Simulation summary

When Na9Li6Mg in #160 (pair arrangement: intermediate) is calculated with LDA (remark: doubtful: the cells may differ in a second way, such as a distortion that only some of them made, so their differences needn't come from the stated change), the interaction energy of the pair (negative for attraction) is -0.295 eV.
We ran GGA-PBEsol on the (11-20) surface of Co4PdNi in #156 (slab thickness = 5.1 Å) (remark: doubtful) and found that its spin polarisation near the Fermi level is -76.94 %.
We ran r²SCAN on YSc3O6 in Pmn21 and found that its mean distance from Y to its 7 nearest neighbours is 2.285 Å.
We ran PET-OMat-S (machine-learned potential) on the Pt_Ir defect (next to 7 Ir and 5 Ti) in TiIr2 in #12 (site fraction 1/24) and found that its substitution energy is -0.24 eV.
We ran r²SCAN on TaSi3C4 in #156 (remark: doubtful: the average over energy may be far from the value at the Fermi level itself, and can even change the other way) and found that its density of states within about 0.4 eV of the Fermi level is 0.239 states/eV per atom.
We ran r²SCAN on the Ga_Al defect (next to 8 Al, 3 Mo and 1 W) in WMo2Al8 in #12 (site fraction 1/24) and found that its substitution energy is 0.29 eV.
When a (110) slab of BeGeN2 (~7 Å thick, indexed on the ordered crystal's axes, outermost Be replaced by Ca) is calculated with GGA-PBEsol, the electron affinity is 1.86 eV.
We ran LDA on the N_O defect in Hf2O in #58 (site fraction 1/8) (remark: doubtful: it includes the strain energy of another functional's geometry) and found that its substitution energy is 1.33 eV.